Computed values

Task: estimate the HSEsol result for SSe₂TeW₂ (#156) (P3m1 configuration, 9% heteroatomic pairs) (remark: doubtful: it includes the strain energy of another functional's geometry).
Answer: energy relative to the P3m1 order with 22% unlike pairs -3.940 meV/atom